PBE predicts that BaPtSb (P-6m2, No. 187) has a volume of 30.4 Å³/atom.
PBEsol predicts that CsLiTa2O6 (Pmm2, No. 25) has a density of 5.579 g/cm³, a mean distance to the nearest neighbour of 1.976 Å, a lattice constant a of 3.830 Å, a lattice constant b of 7.595 Å, a lattice constant c of 6.116 Å and a mean distance from the Cs site to its 12 nearest neighbours of 3.351 Å.
PBEsol predicts that PbTiO3 (Pm-3m) (on the lattice of PbZrO3) has a calculated band gap of 1.63 eV.
r2SCAN predicts that a sheet of NaScI4 has an ionization potential of 6.37 eV.
r2SCAN gives Ti2CoSi (F-43m, No. 216) (-2% biaxial strain in the (001) plane) a magnetic moment of 0.75 μB/atom.
PBE predicts that hexagonal-diamond Ge (P63/mmc) (-1.2% biaxial strain in the (0001) plane) has an energy relative to the unstrained cell of 3.179 meV/atom and a mean in-plane stress, positive in tension of -1.864 GPa.
PBEsol predicts that Ga4PBi2Sb (I-42m, No. 121) has a formation energy of -0.06 eV/atom.
LAK predicts that Pb2BiTaO6 (R-3, No. 148) has a formation energy of -2.02 eV/atom.